orthorhombic RbNaMgP₂O₇ (Pna2₁, no. 33) | DFT (r2SCAN) | principal component of the electric field gradient at the rubidium site 6.12 ×10²¹ V/m² | Rb quadrupolar asymmetry parameter ηQ 0.11 | absolute value of eQV_zz/h at the rubidium nucleus 19.8 MHz | highest NQR transition frequency for Rb 9.90 MHz | principal component of the electric field gradient at the sodium site 0.74 ×10²¹ V/m² | Na quadrupolar asymmetry parameter ηQ 0.54